First-principles data

r²SCAN ΔSCF gives a Ga atom (with a share of the trapped electrons; neighbours O at 1.87, 1.90 and 1.93 Å; nearest metal Ga at 2.46 Å; 1.66 Å from the defect) at an O vacancy (charge 0; the missing O was bonded to 3 Ga; nearest metals Ga at 1.7 Å, Ga at 1.9 Å, Ga at 3.1 Å, Ga at 3.2 Å and Ga at 3.7 Å) in Ga$_{2}$O$_{3}$ (amorphous) (remark: not checked against measurements; a learned potential made the glass; includes a lasting rearrangement of the glass) a core-level Ga 2p binding-energy shift (relative to its element's mean in the defect-free film) of -0.49 eV.

PBE0-D3(BJ)//ωB97X-D3(BJ) gives the gas-phase dissociative electron attachment e⁻ + SiPh(OMe)3 → Si(OMe)3⁻ + Ph (remark: not checked against measurements) a thermochemical threshold energy at 0 K of 3.11 eV.

RPBE//r²SCAN+rVV10 gives the reaction NH2(surface) + HCl(g) → Cl(surface) + NH3(g) on (0001) surface of β-Si$_{3}$N$_{4}$ bearing 6.0 NH$_{2}$ and 6.0 NH per nm², after 6.0 NH$_{2}$ per nm² were replaced by Cl (1.50 nm² cell) (remark: not checked against measurements) a mean reaction energy (from zero up to this coverage) of -0.38 eV and a mean reaction energy (from 4.0 per nm² up to this coverage) of -0.25 eV.

ωB97M-V/SMD//B3LYP-D4 with no outer waters gives the aqueous species Ga(NH$_{3}$)$_{5}$(H$_{2}$O)³⁺ (octahedral, singlet) a Wiberg bond order from Ga to ammonia of 0.45 and a Wiberg bond order from Ga to water of 0.32.

r²SCAN+rVV10//rev-vdW-DF2 gives SiH$_{3}$CH$_{2}$CHCH$_{2}$* on Si-terminated PtSi(011) (setting with b < a < c) (remark: the same calculation in rev-vdW-DF2 missed its lab check on binding energies) a harmonic free energy of adsorption at 10 Pa (200 °C) of -0.62 eV, a harmonic free energy of adsorption at 10 Pa (300 °C) of -0.33 eV and a harmonic free energy of adsorption at 10 Pa (400 °C) of -0.05 eV.

r²SCAN ΔSCF on r²SCAN+rVV10 geometries predicts that an Al atom (bonded to O and 2 C, and to 2 Ir of the surface) of intact adsorbed AlMe2(OiPr) on bare Ir(111) (coverage 0.98 per nm²) (remark: its lab check passed, but had no case like this; partly dissociated, with a bond stretched by over 18%; its calibration, in a metal, may not carry over) has a core-level Al 2p3/2 binding energy (from the Fermi level, calibrated to one measured line) of 72.88 eV.

r²SCAN-D4//ωB97X-D3(BJ) gives the dissociative (e,2e) reaction of gas-phase ZrCl(NH$_{2}$) leading to neutral Zr(NH$_{2}$) and the Cl⁺ ion (remark: not checked against measurements; a ground state's spin is unsure) a thermochemical threshold energy at 0 K of 18.44 eV.

rev-vdW-DF2 on r²SCAN+rVV10 geometries gives the reaction Si-O + H2S → Si-SH + H-O of one molecule with one Si-O bond in organosilica glass (SiCOH) with Si:CH3 = 3:2 (model composition Si$_{27}$C$_{18}$O$_{45}$H$_{54}$) (at one 1.64 Å bond picked for a low product, with the attacked Si bonded to 3 O and 1 C, and the leaving O to 2 Si at an angle of 134° to the bond) (remark: barely checked against measurements; the glass is a bond-switching model; probably about 0.2 eV too low, to judge by coupled cluster on molecules; includes a lasting rearrangement of the glass) a transition-state energy (relative to the free gas and the empty glass) of 1.81 eV.

DFT-r2SCAN gives orthorhombic Ir$_{2}$Si (Pnma, orthorhombic) (axes b < a < c) a lattice constant a of 5.283 Å, a lattice constant b of 3.984 Å and a lattice constant c of 7.670 Å.

optB88-vdW//rev-vdW-DF2 predicts that CH$_{2}$CHC(CCH)CHC* → CHCHC(CCH)CHC* + H* on Ru(10$\bar{1}$5) (remark: not checked against measurements) has a reaction energy (each species adsorbed separately) of -0.03 eV.

rev-vdW-DF2 on r²SCAN+rVV10 geometries predicts that the reaction Si-CH3 + HF → Si-F + CH4 of one molecule with one Si-CH3 bond in organosilicate glass (SiCOH) with one methyl group to three Si (modelled as Si30C10O55H30) (at one 1.83 Å bond picked as typical, with the attacked Si bonded to 3 O and 1 C, and the leaving C to 3 H and 1 Si at angles of 110°, 111° and 112° to the bond) (remark: the same calculation in r2SCAN+rVV10 missed its lab check on reaction energies; the glass is a bond-switching model) has a reaction energy (from the free gas and the empty glass, with the by-product removed to the gas, negative if favourable) of -1.39 eV.

PBEsol on r²SCAN+rVV10 geometries predicts that a free-standing ZrO$_{2}$ slab (parent phase: tetragonal P42/nmc, orientation: (001), cation layers: 4) (indexed on a 3.6 × 3.6 × 5.2 Å cell, with 2 × (O replaced by 2 F) on each face per 26 Å² cell) (remark: not checked against measurements) has an energy of the crystal that it was cut from relative to the bulk monoclinic (P21/c) phase of 78.7 meV per cation.

r²SCAN+rVV10 with HSE06 band edges predicts that P on N's site in h-BN (P63/mmc) (in the growth that favours it most, with chemical potentials relative to the elements of 0 eV for P and -1.82 eV for N) (remark: not converged with the cell's size; not checked against measurements) has a formation energy with Fermi level at valence band top (charge 0) of 3.64 eV, a formation energy with Fermi level at valence band top (charge -1) of 8.52 eV, a formation energy with Fermi level at valence band top (charge -2) of 14.02 eV and a formation energy with Fermi level in mid gap of 3.64 eV.

ωB97X-D3(BJ) predicts that gaseous AlEt2⁻ (singlet, anion of: diethylaluminium) has a zero-point energy of 3.441 eV.

PBE0-D3(BJ)//ωB97X-D3(BJ) predicts that the Si(OH)$_{3}$ + Cl⁻ channel of DEA to gaseous SiCl(OH)$_{3}$ (remark: not checked against measurements) has a thermochemical threshold energy at 0 K of 1.44 eV.

HSE06 ΔSCF on r²SCAN+rVV10 geometries gives an O atom (in Cl2HOZr; bonded to H and Zr; donating an H bond to O) of the adsorbed product of the step O-ZrCl3* + H2O → O-ZrCl2(OH)* + HCl (earlier: ZrCl4 binds at O-H and loses Cl as HCl) on α-cristobalite SiO2(101) with 4.9 single silanols per nm² (coverage 0.61 per nm²) (remark: its lab check passed, but had no case like this; the product may have lower forms) a core-level O 1s binding energy (from the vacuum level of the adsorbate-free surface, calibrated to one measured line) of 536.92 eV and a core-level O 1s binding-energy shift (relative to the substrate's own line) of -1.04 eV.

optB88-vdW//rev-vdW-DF2 predicts that CH$_{3}$CCHC(CH$_{3}$)O on Mo(110) (remark: the same calculation in rev-vdW-DF2 missed its lab check) has a formation energy (against CH4(g), H2O(g) and H2(g)) of 2.31 eV.

CCSD(T)//ωB97X-D3(BJ) gives the gas-phase ion-pair formation e⁻ + InMe(NMe3) → In(NMe3)⁺ + CH3⁻ + e⁻ (remark: not checked against measurements) a thermochemical threshold energy at 0 K of 6.98 eV.

r²SCAN+rVV10 gives a 2-atom W nanocluster on a single-layer 1T-HfS$_{2}$ nanosheet (remark: this method missed its lab check; reactions weren't searched for, so a lower one may exist) an energy of a form that breaks surface bonds, relative to the lowest intact form of -1.28 eV.

r²SCAN-D4/SMD//B3LYP-D4 predicts that the aqueous cleavage of the Si-Si bond of SiH(NH2)2-SiH3 (a cluster model of silicon-rich nitride) by OH⁻ (3 further explicit waters, etchant at 1 mol/L, associative path) (remark: this method missed its lab check) has a Gibbs energy of the product complex relative to the separated reactants (25 °C) of -100.0 kJ/mol.

r²SCAN+rVV10 gives Au single atom on pristine InSe monolayer, free-standing (remark: this method missed its lab check) a binding energy (at its deepest site, against the free atom, positive if bound) of 2.23 eV and an energy relative to bulk Au (at its deepest site) of 1.58 eV.

PBE0-D3(BJ)//ωB97X-D3(BJ) predicts that gaseous iPrOH (name: isopropanol) has a vertical ionization energy of 10.20 eV and an adiabatic ionization energy of 9.70 eV.

DFT-PBEsol gives randomly distributed substitutional Sc on Al sites in cubic Al$_{3}$Sc (scandium trialuminide) (Pm$\bar{3}$m, cubic) (12.0 per 100 lattice sites, or 16% of the Al sites) a root-mean-square displacement of the atoms from their lattice sites of 0.10 Å and a largest principal strain against the perfect crystal at equal volume (in any cell, uncertain by up to 2 points) of 0.2 %.

DFT-PBEsol gives the symmetric Σ17 (410) [001] tilt grain boundary in face-centered cubic gold (remark: the same calculation in r2SCAN missed its lab check) a grain boundary energy of 0.566 J/m².